DFT results

1. AgZn2AlS4 (space group I-42m, No. 121), Hg-for-Al substitution (HgAl), 1 out of 4: hybrid DFT (HSE06) (remark: doubtful) net spin magnetisation per cell 1 Bohr magnetons
2. ZrPd14Bi (space group P4/mmm, No. 123): SOGGA mean density of states in a window of roughly ±0.4 eV centred on EF 1.069 states/eV per atom